## a-Al$_2$O$_3$ slab with 7.2 surface OH per nm², reaction O-H* + AlMe2(OiPr) → O-AlMe(OiPr)* + CH4 (AlMe2(OiPr) = isopropoxodimethylaluminium), 1.11 nm² periodic slab, gas held at 10 Pa
transition-state theory on optB88-vdW//r²SCAN+rVV10 results
remark: r2SCAN+rVV10 missed its lab check on sticking probabilities; includes a surface proton's move; one patch of a glass that a learned potential made; the slab has a lower form; with estimated vibrations
log10 of the net rate per site in s⁻¹ at 150 °C, ignoring competing reactions: 4.2
log10 of the net rate per site in s⁻¹ at 250 °C, ignoring competing reactions: 4.3
log10 of the net rate per site in s⁻¹ at 350 °C, ignoring competing reactions: 4.3
log10 of the net rate per site in s⁻¹ at 450 °C, ignoring competing reactions: 4.3